Computed values

Calculations on alpha-GeSe (Pnma) with an optimally tuned hybrid with spin-orbit coupling yield a calculated energy gap of 1.41 eV. When it is measured, the band gap is 1.1 eV (orthorhombic, indirect).
With DFT-r2SCAN, we obtain for the (011) surface of ScMnCo (Imma) a WF of 2.89 eV.
Calculations on WRe4C3 (P63/mmc) with DFT-r2SCAN yield a bulk modulus of 416 GPa.
With DFT-r2SCAN, we obtain for a (011̄2)-oriented surface of GdRh₃ (R3̄m) a surface energy of 1.90 J/m^2.
Calculations on a (011̄2)-oriented surface of ZnHfO₃ (R3c) with DFT-r2SCAN yield a surface energy of 1.47 J/m^2.
Calculations on TaAlB₄ (P6/mmm) with DFT-r2SCAN yield a G of 186 GPa and an elastic modulus of 442 GPa.
With r2SCAN+rVV10, averaged at 300 K, we obtain for GeAs₂O₇ (P1̄) an average hole effective mass of 6.30 m_0.
Calculations on YMg15ScSi7O32 (Cm) with r2SCAN0 yield a calculated energy gap of 7.60 eV.
Calculations on a (211)-oriented surface of TiNiZn₂ (Fm3̄m) (NM calculation) with DFT-r2SCAN yield a surface energy of 1.63 J/m^2.
With DFT-HSE06, we obtain for K₄Cu₂Te₂S (I4̄2m) a calculated energy gap of 1.67 eV.
Calculations on ZrNbC₂ (Fd3̄m) with DFT-r2SCAN yield a magnetic moment per atom of 0.00 μB/atom.
Calculations on In₄ZrS₈ (R3m) with DFT-HSE06 yield a calculated energy gap of 1.96 eV.
Calculations on Na₃AsO₃S (R3c) with DFT-HSE06 yield a calculated energy gap of 4.82 eV.
Calculations on CsTh₂Sb₃ (P3̄m1) with DFT-r2SCAN yield a calculated direct band gap of 0.86 eV and a calculated fundamental gap including spin–orbit effects of 0.45 eV.
Calculations on Cs2NaGdH6 (Fm-3m) with DFT-r2SCAN yield a V/N of 20.1 Å³/atom.
With DFT-HSE06, we obtain for LaCu₁₂Zn₅AlGe₅Se₂₄ (C2) a magnetic moment per atom of 0.00 μB/atom.
With DFT-r2SCAN, we obtain for NiBe (Pm-3m) an enthalpy of formation of -0.46 eV atom⁻¹.
Calculations on the (001) surface of Au7Zn (I4/mmm) with DFT-r2SCAN yield a surface energy of 0.98 J/m^2.
With the study of doping limits (r2SCAN+rVV10, against HSE06's band edges), we obtain for rock-salt BaTe (Fm3̄m) an n-type pinning energy below the CBM of -1.39 eV and a p-type doping limit relative to the valence band maximum of -0.41 eV.
With DFT-r2SCAN, we obtain for the (110) surface of chalcopyrite ZnGeP2 (I-42d) an ionization energy of 5.55 eV.
Calculations on Pd5AuSn2 (P4/mmm) with DFT-r2SCAN yield a calculated density of 12.25 g cm⁻³, an energy relative to competing phases of 25 meV/atom, an atomisation energy per atom of 4.23 eV atom⁻¹ and a density of states at the Fermi level of 0.37 per eV per atom.
With DFT-r2SCAN, we obtain for KTa₇Nb₂C₉ (P4/mmm) a V/N of 12.5 Å³/atom.
Calculations on Lu6Zr21C26 (I4mm) with DFT-r2SCAN yield a calculated density of 7.56 g cm⁻³, an energy relative to competing phases of 28 meV/atom, an atomisation energy per atom of 7.35 eV atom⁻¹ and a density of states at the Fermi level of 0.23 per eV per atom.
With r2SCAN+rVV10, we obtain for the (101) surface of Li4CuGa2SbS8 (P-42m) a surface energy of 0.67 J/m^2.